isolated neutral Cu–Re diatomic system, lowest-energy state found, separate α and β spatial orbitals | scalar-relativistic LDA (remark: unlike r2SCAN's) | N_α − N_β at R = 1.2 Å 2 | N_α − N_β at R = 1.3 Å 2 | N_α − N_β at R = 1.8 Å 4 | N_α − N_β at R = 2 Å 4
CuAl2 (I4/mcm), freestanding (110) thin film (t = 0.57 nm), [1-1-1] transport at 300 K, 5-atomic-layer slab with two Al-terminated surfaces, each cleaved 1.35 Å above the underlying Al layer, top side carrying an ordered Cl adlayer of 4.9 × 10¹⁴ atoms/cm² | RPBE on rescaled r²SCAN geometries (remark: not checked against measurements) | conductance per unit width in the ballistic limit 5.85 G₀/nm | ballistic conductance normalised to cross-sectional area 0.787 ×10¹⁵ S/m² | ballistic conductance per unit area relative to bulk 0.810 | bulk-normalized conductivity (CRTA, same τ as bulk) 0.575 | ballistic conductance relative to the clean film along the same crystal direction 0.751
bare Cu(111) surface, surface Cu atom (bonded to 9 Cu, and to Br of the adsorbate; level with the adsorbate-free surface's top heavy atom; one of 4 alike) beside reacted BBr3 (split into BBr2 (on Cu) and Br (on Cu)), areal coverage of 1.14 per square nanometer | r²SCAN ΔSCF on r²SCAN+rVV10 geometries (remark: its lab check passed, but had no case like this; other products may be lower) | Cu 2p3/2 BE (vs. E_F, one-point calibration to experiment) 932.60 eV | binding energy offset of the copper 2p3/2 photoemission peak from the substrate's own peak -0.20 eV | initial-state component of the Cu 2p3/2 binding energy shift with respect to the substrate line -0.35 eV | final-state component of the Cu 2p3/2 CLS (referenced to the substrate line) 0.15 eV
interstitial N2 in amorphous InGaZnO_x (In:Ga:Zn = 1:3:2), relative to N2 gas with E_F at the conduction band minimum, for a void-adjacent site whose q = 0 configuration is molecular N2 with neither N metal-bound | DD-PBE0 (remark: a learned potential made the glass; not checked against measurements; without dispersion; one site in one model) | formation energy at charge 0 1.11 eV
the gas-phase dissociation GeH2(iBu) → GeH(iBu) + H | ωB97M-V//ωB97X-D3(BJ) (remark: not checked against measurements) | bond dissociation energy at 0 K 2.31 eV
Rh/Rh(111), single adatom at a B-type step with alternating Rh and Ge edge atoms | transition-state theory on RPBE with PBEsol's prefactor (remark: the same calculation in r2SCAN+rVV10 missed its lab check on barriers; the adatom is metastable, as it's lower once it enters or rearranges the surface; the added element's arrangement is assumed; the prefactor is assumed, and may be tenfold off; only a scale, as the barrier is under 3 kT) | interlayer mass-transport rate per path, exchange mechanism, downward, at 100 °C 1.5e+11 s⁻¹ | interlayer mass-transport rate per path, exchange mechanism, downward, at 250 °C 3.3e+11 s⁻¹ | interlayer mass-transport rate per path, exchange mechanism, downward, at 400 °C 4.9e+11 s⁻¹
free-standing (110) slab of monoclinic (P21/c) HfO2 with 10 cation layers, adsorbate-free | r²SCAN+rVV10 (remark: not checked against measurements) | vertical distance from cation layer 1 to cation layer 2, counted from the surface and averaged over the upper and lower faces 1.259 angstrom | vertical distance from cation layer 2 to cation layer 3, counted from the surface and averaged over the upper and lower faces 2.250 angstrom | vertical distance from cation layer 3 to cation layer 4, counted from the surface and averaged over the upper and lower faces 1.436 angstrom | vertical distance from cation layer 4 to cation layer 5, counted from the surface and averaged over the upper and lower faces 2.138 angstrom | vertical distance from cation layer 5 to cation layer 6, counted from the surface and averaged over the upper and lower faces 1.477 angstrom
gas-phase reaction CuCp2 + H2O → CuCp(OH) + CpH | r²SCAN-D4//PBE0-D3(BJ) (remark: not checked against measurements; the saddle lies below the separated products; the barrier from the reactants' complex may be much higher) | one-step enthalpic barrier at 298 K, measured from the isolated reactants 27.6 kJ/mol
the gas-phase dissociative electron attachment e⁻ + MoCp2H2 → MoCpH2⁻ + Cp | r²SCAN-D4//ωB97X-D3(BJ) (remark: not checked against measurements; the double hybrid and the other functionals disagree) | thermodynamic threshold (T = 0 K) 3.64 eV
twofold-coordinated N with a dangling bond (bonded to two Si) near Si3N4/Al0.25Ga0.75N interfaces on polar Al0.25Ga0.75N faces, 5.5 Å into the amorphous Si3N4 from interface 1, the metal face, (0001), of Al0.25Ga0.75N against Si3N4, total charge 0, reaction: N• + H2 → N-H + H | r²SCAN (remark: one path at one site in one model; the released atom ends up bonded, not free; not checked against measurements) | apparent reaction barrier measured from the isolated neutral dangling bond and gaseous H2 1.13 eV | E_FS − E(DB⁰) − E(H2, gas) 0.06 eV | total-energy change from separated reactants to separated products 0.03 eV
MoCl5 on clean monoclinic WO3(001), molecularly adsorbed at 0.92 per nm² | r²SCAN+rVV10 | d_min(Cl_ads-W_surf) 2.74 angstrom | d_min(Mo_ads-O_surf) 2.10 angstrom | largest Mo-Cl bond length change upon adsorption 0.250 angstrom
freestanding (001) film of orthorhombic TiO2 (brookite, space group Pbca) with a thickness of 6 cation layers, indices for (a, b, c) = (9.2, 5.4, 5.1) Å, 2 HF(ads) per 50 Å² on each side | r²SCAN on r²SCAN+rVV10 geometries (remark: not checked against measurements; sensitive to the arrangement of H) | abs. face-to-face vacuum-level offset 0.00 eV
gaseous ZrEt4, name: tetraethylzirconium | ωB97M-V//ωB97X-D3(BJ) | Zr 4d character of the added electron's orbital in the geometry-optimised anion 80 % | Zr 5s character of the added electron's orbital in the geometry-optimised anion 10 % | H 1s character of the added electron's orbital in the geometry-optimised anion 5 % | RMS radius of the excess-electron orbital in the relaxed anion 1.9 angstrom
a-Ga-Zn-O (cation ratio Ga:Zn = 1:1), Ga atom (bonded to 4 O; 3.52 Å from the defect) at interstitial H (charge +1; as a hydroxyl; nearest metals Zn at 2.3 Å, Zn at 2.4 Å, Zn at 2.5 Å, Zn at 2.8 Å and Zn at 3.2 Å) | HSE06 on r²SCAN geometries (remark: such values missed their lab check; a learned potential made the glass) | C_Q (e²qQ/h) of ⁷¹Ga 13.6 MHz
reaction AlBr2(a) → AlBr(a) + Br(a) on Al-terminated γ-TiAl(110) | r²SCAN+rVV10//rev-vdW-DF2 (remark: the same calculation in rev-vdW-DF2 missed its lab check; the slab's lower magnetic state isn't used) | transition-state energy relative to the adsorbed reactant 0.33 eV
gas-phase electron-impact dissociative ionization ZnH(SH) + e⁻ → SH⁺ + ZnH + 2e⁻ | ωB97M-V//ωB97X-D3(BJ) (remark: not checked against measurements) | thermodynamic threshold (T = 0 K) 14.07 eV
H3O⁺-mediated Ga–P bond hydrolysis in Ga(OH)2(H2O)–PH2 (GaP cluster model) in aqueous solution, 1 further explicit water, etchant at 1 mol/L, hydrolysis | PBE0-D3(BJ)/SMD//B3LYP-D4 (remark: this method missed its lab check; the metal has fewer neighbors than in many solids, so may react far more easily than its film; the metal may hold too few waters; with so few waters the separated reactants lie too high, so the etchant seems too reactive; ωB97M-V's barriers on metals are below measured ones) | Gibbs energy of activation at 25 °C taken as the largest increase from the reactants or any preceding minimum 53.4 kJ/mol | log10 of the reaction rate per bond in 1/s from the Eyring equation at 25 °C with 1 M etchant 3.4
isolated neutral Rb–Te diatomic system, pair energy minus the sum of the isolated-atom energies, lowest state found | scalar-relativistic PBE0 (remark: not checked against measurements) | interatomic potential energy U(r) at r = 0.7 Å 974.3 eV | interatomic potential energy U(r) at r = 0.8 Å 592.0 eV | interatomic potential energy U(r) at r = 0.9 Å 372.2 eV | interatomic potential energy U(r) at r = 1 Å 244.4 eV | interatomic potential energy U(r) at r = 1.1 Å 165.9 eV | interatomic potential energy U(r) at r = 1.2 Å 114.8 eV
perovskite BiAlO3, stress-free, space group R3c, pseudocubic axes a ≤ b ≤ c | PBEsol (remark: the same calculation in r2SCAN+rVV10 missed its lab check; the cell is polar, so this may be a frozen ferroelectric's response) | soft TO mode frequency for E ∥ a 82 cm^-1 | soft-mode wavenumber along b 81 cm^-1 | soft-mode frequency along the c axis 81 cm^-1 | soft-mode fraction of the ionic dielectric tensor component ε_ion,aa 0.26 | Δε_soft/ε_ion along b 0.19 | c-axis soft-mode contribution normalized to the c-axis ionic dielectric constant 0.19
SiH2Cl(ads) → SiH2(ads) + Cl(ads) on Si-terminated NbSi2(10-12) | harmonic transition-state theory on r²SCAN+rVV10//rev-vdW-DF2 (remark: the same calculation in rev-vdW-DF2 missed its lab check on barriers) | 200 °C forward rate constant, log10(k/s⁻¹) 9.3 | 300 °C forward rate constant, log10(k/s⁻¹) 9.9 | 400 °C forward rate constant, log10(k/s⁻¹) 10.3 | common logarithm of the rate constant of the back reaction in s⁻¹ per site, at 300 °C and unit coverages 5.1
P42/nmc tetragonal HfO2, Y on 6.25% of cation sites, compensating O vacancies on 1.56% of O sites, lattice-matched to the polar phase's (111) plane under +1% biaxial strain, own minimum-energy orientation, cation disorder from a single Hf30Y2O63 SQS | r²SCAN+rVV10 (remark: the tetragonal cell is distorted, and is tetragonal only on average) | calculated density 10.144 g/cc | effective IR-active phonon frequency 184 cm^-1
NbAs (I41md) | PBEsol on rescaled r²SCAN geometries (remark: not checked against measurements) | bulk ballistic G/A along [11-1] (T = 300 K) 0.0326 ×10¹⁵ S/m²
gaseous PF2, name: phosphorus difluoride | binary-encounter-Bethe (BEB) theory on Hartree-Fock orbitals with an ωB97M-V threshold (remark: not checked against measurements) | total EI cross section (10 eV) 0.0900 Å² | total EI cross section (12 eV) 0.269 Å² | total EI cross section (15 eV) 0.551 Å² | total EI cross section (20 eV) 1.14 Å² | total EI cross section (30 eV) 2.56 Å² | total EI cross section (50 eV) 4.01 Å²
pristine TiN(100), reaction RuO4 → RuO3* + O* at a full inhibitor layer of 1,2,4-triazole (bound by triazole → C2H2N3* + ½ H2; 5.6 per nm²), less one molecule per cell,, 1.78 nm² slab cell, gas phase at 10 Pa | transition-state theory on rev-vdW-DF2//r²SCAN+rVV10 (remark: not checked against measurements; from a constrained structure, not a true saddle; with estimated vibrations) | Arrhenius activation energy referenced to the adsorbed state at 250 °C 0.63 eV | log10 of the rate constant from the adsorbed state in s⁻¹ at 250 °C 7.1 | log10 of the reverse rate constant in s⁻¹ at 250 °C 11.1 | log10 of the gross forward rate per site in s⁻¹ at 250 °C, not corrected for the reverse reaction 4.3
cubic BN, lithium interstitial (Li_{i}) | HSE06 (remark: a lower state may be missing; this method missed its lab check) | maximum stable charge state, q_max 1 e | lowest stable charge state q 0.00 e
[Ce(C2O4)(OH)(H2O)4] in aqueous solution, distorted capped trigonal prismatic, doublet, ligand bound by 2 carboxyl O; ligand, in any protonation state: oxalate | B3LYP-D4/C-PCM with no outer waters (remark: a structure keeps a stray imaginary mode) | O–H bond length for the most positively charged H 0.971 angstrom | ZPE correction 337.4 kJ/mol | number of atoms directly bonded to the cerium atom 7
AlN(10-10), with one NH2 on each top Al and one H on each top N, band of the Al-N stretch of NH2 bonded to Al (mixed with the motion of the slab's own bonds; 2 modes per cell) at the reacting site before the step N-H* + SiMe3(NMe2) → N-SiMe3* + HNMe2, 0.9 nm² cell | PBEsol (remark: not checked against measurements; rough, from few k-points) | infrared intensity per cell, sum of the two in-plane polarizations 40 km/mol
SiO2(101) (α-cristobalite, single SiOH: 4.9 nm⁻²), C atom (in C5MoO5; bonded to O and Mo; C-O 1.15 Å, C-Mo 2.04 Å; one of 4 alike) of the adsorbed product of the step Mo(CO)6 → Mo(CO)5* + CO, areal coverage of 0.61 per square nanometer | PBEsol ΔSCF on r²SCAN+rVV10 geometries (remark: its lab check passed, but had no case like this; the product may have lower forms) | C 1s core-level binding energy (CLBE, from the surface's pre-adsorption vacuum level, aligned to one measured peak) 292.27 eV
Mg-Zr co-doped wurtzite GaN with 4.17% Mg and 4.17% Zr on the cation sites, zero stress, one Ga44Mg2Zr2N48 special quasirandom structure (SQS) | PBEsol (remark: not checked against measurements) | kt² 2.4 %
hydrogen-terminated silicon (110) with one Si-H bond per top-layer atom, etch step (*Si)(*SiH)2SiF + H2O(g) → (*Si)(*SiH)SiF(OH) + *SiH2 (H2O breaking the Si-Si chain bond), lateral cell size: 1.25 nm² | HSE06-D3(BJ)//r²SCAN+rVV10 with a CCSD(T) cluster correction (remark: not checked against measurements) | energy of adsorption before reaction (negative = favourable) -0.19 eV | reaction energy ΔE_r (product relative to isolated reactants) 0.03 eV
HfZrO4 (Pc), magnesium atom occupying a hafnium lattice site (MgHf), M_tot = 1 μ_B at q = +1, M_tot = 0 μ_B at q = 0, metastable state at q = 0 | HSE06 (remark: the same atoms are lower as another defect; from an extrapolated curve; such barriers missed their lab check, and real ones can be far lower) | electron capture barrier from Marcus theory (initial charge state +1) 2.12 eV
the reaction Al(C2H5)Cl2* → AlCl2* + C2H5* on Al/Co-terminated CoAl(110) | rev-vdW-DF2 (remark: this method missed its lab check) | transition-state energy relative to the adsorbed reactant 0.46 eV | apparent activation energy relative to the gas-phase reactant -1.40 eV